quartz-type germanium dioxide, vacancy–F defect pair (V(O)–F(O)), charge 0, spin 1/2, about C1 symmetry, nucleus: Ge with 3 O at 1.78 to 1.79 Å, with the most spin | DD-PBE0 on HSE06 geometries (remark: this charge is never the stable one; the isotropic part lacks core polarization) | isotropic ⁷³Ge hyperfine coupling a: -552 MHz | axial ⁷³Ge hyperfine coupling b (A∥ = a + 2b): -12.5 MHz
germanium-I, C-vacancy complex (V(Ge)–C(Ge)), at the measured lattice, charge -1, spin 1/2, about Cs symmetry, nucleus: Ge with 4 Ge at 2.44 to 2.46 Å, 5.8 Å from the atom with the most spin, mean of 2 alike | DD-PBE0 on HSE06 geometries (remark: sensitive to the k-mesh; the isotropic part lacks core polarization) | isotropic ⁷³Ge hyperfine coupling a: -2.19 MHz | axial ⁷³Ge hyperfine coupling b (A∥ = a + 2b): -0.99 MHz
zinc blende GeSi in F-43m, cubic, interstitial Zn atom, an ordered alloy, charge +1, spin 1/2, about Td symmetry, nucleus: Ge with 4 Si at 2.40 to 2.47 Å and 1 Zn at 2.83 Å, 2.83 Å from the atom with the most spin, mean of 6 alike | hybrid DFT (HSE06) (remark: the isotropic part lacks core polarization) | isotropic ⁷³Ge hyperfine coupling a: -13.1 MHz | axial ⁷³Ge hyperfine coupling b (A∥ = a + 2b): -0.32 MHz